According to HSE06 with spin-orbit coupling where it matters, at 300 K, thiogallate-type CdAl2Se4 has a hole density-of-states effective mass (HSE06) of 2.25 mₑ.
According to HSE06 with spin-orbit coupling where it matters, at 300 K, Ba2OTe [P4/nmm] has a hole density-of-states effective mass (HSE06) of 1.41 mₑ and an electron density-of-states effective mass (HSE06) of 0.43 mₑ.